Task: estimate the DD-PBE0 result for N_O in a-InGaZnO4 (cooling rate 3 K/ps) (O site originally coordinated by Zn (1.97 Å) and three In (2.10, 2.27, 2.45 Å), EF at the CBM, referenced to ½N2 and ½O2) (remark: a learned potential made the glass; not checked against measurements, and a related check on crystals missed; one site in one model).
Answer: energy required to form the defect in charge state +1 5.96 eV and energy required to form the defect in charge state -1 3.50 eV

Q: What does RPBE give for the Σ5 (310)[001] symmetric tilt grain boundary in rock-salt TaC (remark: not checked against measurements)?
A: The γGB is 1.803 J/m².